First-principles data

SnAl4Zn3Ca2 (P-4m2, No. 115) by DFT-r2SCAN => volume 20.4 Å³/atom
AlGa9In2 (P4/mmm, No. 123) by DFT-r2SCAN => volume 19.5 Å³/atom
Zr8Co2Rh (C2/m) by DFT-r2SCAN => volume 19.8 Å³/atom
Pd4RhNi (C2/m, No. 12) by DFT-r2SCAN => volume 14.2 Å³/atom
ZnCdKF6 (P312, No. 149) by DFT-r2SCAN => volume 16.6 Å³/atom
VCrRu (P3m1) by DFT-r2SCAN => volume 13.2 Å³/atom
AuZn2 (Cmcm) by DFT-r2SCAN => volume 15.2 Å³/atom
CrCa2SbO6 (P2_1/m, No. 11) by r²SCAN+U => volume 11.5 Å³/atom
AlZnCuBa (R3m, No. 160) by DFT-r2SCAN => volume 24.0 Å³/atom
Bi2CrO6 (P42/mnm) by DFT-r2SCAN => volume 12.9 Å³/atom
AgCuSrSb2 (I-4m2, No. 119) by r²SCAN+rVV10 => volume 24.5 Å³/atom
C5NCl5 (Pc, No. 7) by r²SCAN+rVV10 => volume 17.9 Å³/atom